Computed values

| Formula | Space group | Functional | Result |
|---|---|---|---|
| InOBr | Pmmn | r2SCAN+rVV10 | electron effective mass parallel to the layers 0.28 mₑ; n-type DOS effective mass 0.28 mₑ; N_C (300 K) 3.8e+18 cm^-3; energy distance from the lowest conduction band to the next 2.47 eV; m_h 1.2 mₑ; hole mass m_h along the layers 0.85 mₑ |
| C8H7BaNO5 | P-1 | r2SCAN+rVV10 | electron effective mass parallel to the layers 2.0 mₑ; n-type DOS effective mass 3.5 mₑ; N_C (300 K) 1.7e+20 cm^-3; energy distance from the lowest conduction band to the next 0.10 eV; m_h 24 mₑ; hole mass m_h along the layers 22 mₑ |
| In2VBr5 | Fmm2 | r2SCAN+U+rVV10 | electron effective mass parallel to the layers 30 mₑ; n-type DOS effective mass 13 mₑ; N_C (300 K) 1.2e+21 cm^-3; CB1–CB2 separation within the CBM spin channel 0.36 eV; m_h 1.9 mₑ; hole mass m_h along the layers 3.7 mₑ |
| CrH2P3O10·2H2O | P2/c | r2SCAN+U+rVV10 | electron effective mass parallel to the layers 14 mₑ; n-type DOS effective mass 8.7 mₑ; N_C (300 K) 6.5e+20 cm^-3; CB1–CB2 separation within the CBM spin channel 0.00 eV; energy separation to the opposite-spin conduction band minimum 0.70 eV; m_h 5.9 mₑ |
| Mg5Al(OH)13·4H2O | P1 | r2SCAN+rVV10 | electron effective mass parallel to the layers 1.2 mₑ; n-type DOS effective mass 1.0 mₑ; N_C (300 K) 2.6e+19 cm^-3; energy distance from the lowest conduction band to the next 1.03 eV; m_h 2.8 mₑ; hole mass m_h along the layers 1.9 mₑ |
| Bi10Ca2O17 | P1 | r2SCAN+rVV10 | electron effective mass parallel to the layers 1.2 mₑ; n-type DOS effective mass 2.9 mₑ; N_C (300 K) 1.2e+20 cm^-3; energy distance from the lowest conduction band to the next 0.27 eV; m_h 9.5 mₑ; hole mass m_h along the layers 7.6 mₑ |
| B2S3 | P21/c | r2SCAN+rVV10 | electron effective mass parallel to the layers 0.89 mₑ; n-type DOS effective mass 1.2 mₑ; N_C (300 K) 3.3e+19 cm^-3; energy distance from the lowest conduction band to the next 0.00 eV; m_h 1.7 mₑ; hole mass m_h along the layers 1.7 mₑ |
| AsBiO5Ti | P-1 | r2SCAN+rVV10 | electron effective mass parallel to the layers 1.4 mₑ; n-type DOS effective mass 2.5 mₑ; N_C (300 K) 9.9e+19 cm^-3; energy distance from the lowest conduction band to the next 0.13 eV; m_h 2.0 mₑ; hole mass m_h along the layers 3.4 mₑ |
| AlSbSe3 | Cmc2_1 | r2SCAN+rVV10 | electron effective mass parallel to the layers 1.3 mₑ; n-type DOS effective mass 1.4 mₑ; N_C (300 K) 4e+19 cm^-3; energy distance from the lowest conduction band to the next 0.19 eV; m_h 1.0 mₑ; hole mass m_h along the layers 0.72 mₑ |
| Cd3In2F8 | C2/m | r2SCAN+rVV10 | electron effective mass parallel to the layers 0.97 mₑ; n-type DOS effective mass 0.74 mₑ; N_C (300 K) 1.6e+19 cm^-3; energy distance from the lowest conduction band to the next 1.79 eV; m_h 2.0 mₑ; hole mass m_h along the layers 2.0 mₑ |
| Cl3Hg2KO3S | Cmc2_1 | r2SCAN+rVV10 | electron effective mass parallel to the layers 0.95 mₑ; n-type DOS effective mass 1.7 mₑ; N_C (300 K) 5.4e+19 cm^-3; energy distance from the lowest conduction band to the next 0.53 eV; m_h 4.2 mₑ; hole mass m_h along the layers 2.9 mₑ |
| CeI6Y2 | C2/m | r2SCAN+rVV10 | electron effective mass parallel to the layers 0.87 mₑ; n-type DOS effective mass 3.1 mₑ; N_C (300 K) 1.4e+20 cm^-3; CB1–CB2 separation within the CBM spin channel 0.09 eV; m_h 12 mₑ; hole mass m_h along the layers 8.5 mₑ |
| LaSe4V | P-1 | r2SCAN+rVV10 | electron effective mass parallel to the layers 1.5 mₑ; n-type DOS effective mass 3.6 mₑ; N_C (300 K) 1.7e+20 cm^-3; energy distance from the lowest conduction band to the next 0.19 eV; m_h 1.2 mₑ; hole mass m_h along the layers 1.0 mₑ |
| C6H8Cu2I2N2 | P-1 | r2SCAN+rVV10 | electron effective mass parallel to the layers 17 mₑ; n-type DOS effective mass 11 mₑ; N_C (300 K) 9e+20 cm^-3; energy distance from the lowest conduction band to the next 0.09 eV; m_h 6.2 mₑ; hole mass m_h along the layers 5.4 mₑ |
| ordered W0.5Mo0.5S2 | Amm2 | r2SCAN+rVV10 | electron effective mass parallel to the layers 0.59 mₑ; n-type DOS effective mass 1.7 mₑ; N_C (300 K) 5.4e+19 cm^-3; energy distance from the lowest conduction band to the next 0.16 eV; m_h 0.77 mₑ; hole mass m_h along the layers 0.76 mₑ |
| H2INaS | Pmma | r2SCAN+rVV10 | electron effective mass parallel to the layers 0.42 mₑ; n-type DOS effective mass 0.37 mₑ; N_C (300 K) 5.7e+18 cm^-3; energy distance from the lowest conduction band to the next 0.54 eV; m_h 1.9 mₑ; hole mass m_h along the layers 2.2 mₑ |